r2SCAN+rVV10 gives K2Tl2SnBr6 (space group C2/m, #12) a potassium 3p occupation number per atom of 6.0, an occupied K 3p band center relative to the valence band maximum of -12.86 eV, a thallium 6s occupation number per atom of 2.0, an occupied Tl 6s band center relative to the valence band maximum of -3.99 eV, a thallium 6p occupation number per atom of 0.8 and a tin 5s occupation number per atom of 1.9. r2SCAN+rVV10 predicts that C16H24Cl4CuN2 (space group C2, #5) has a nitrogen 2p occupation number per atom of 3.9, an occupied N 2p band center relative to the valence band maximum of -7.80 eV, a hydrogen 1s occupation number per atom of 0.6, an occupied H 1s band center relative to the valence band maximum of -5.91 eV, a copper 3d occupation number per atom of 9.4 and an occupied Cu 3d band center relative to the valence band maximum of -2.01 eV.